DFT results

Calculations on Sn2SiGeO8 (space group Cmmm) with rigid-ion Morse (force field) yield a cell volume per atom of 10.4 Å^3/atom. With MACE-MPA-0 (machine-learned potential), we obtain for tetragonal BaSrBi₃Sb₃ (space group P4̄m2, #115) a cell volume per atom of 32.2 Å^3/atom.